{"formula": "MgZr3O", "sg": "Cmcm", "xc": "DFT (r2SCAN)", "modulus of rigidity [GPa]": 68, "Young modulus [GPa]": 168}
{"formula": "Mg6HgMnO8", "sg": "P4/mmm", "xc": "r2SCAN+U", "modulus of rigidity [GPa]": 88, "Young modulus [GPa]": 222}
{"formula": "La2Si3", "sg": "Imm2", "xc": "r2SCAN+rVV10", "modulus of rigidity [GPa]": 34, "Young modulus [GPa]": 87}
{"formula": "Sr3Ni2O5", "sg": "Immm", "xc": "DFT (r2SCAN)", "modulus of rigidity [GPa]": 76, "Young modulus [GPa]": 189}